## TiCrC2 [R-3m]
DFT (PBEsol) results
stiffness matrix element C13: 178.4 GPa
stiffness matrix element C33: 574.2 GPa
stiffness matrix element C44: 233.6 GPa
VRH Poisson's ratio: 0.222
speed of sound (longitudinal, polycrystalline): 10.13 km/s
transverse elastic wave velocity in the polycrystal: 6.057 km/s

## ordered Cs0.5K0.5Br [P4/mmm]
PET-OMAD-S (machine-learned potential) results
bulk modulus B: 12 GPa